Calculated properties

1. bismuth tetroxide (BiO₂) (C2/c, No. 15), (001) slab, 14.6 Å thick film: GGA-PBEsol surface energy 1.11 J/m2
2. ZrIrAs (P-62m), (10-10) surface, 22.7 Å film: HSE (remark: doubtful: it includes the strain energy of another functional's geometry) surface energy 1.84 J/m2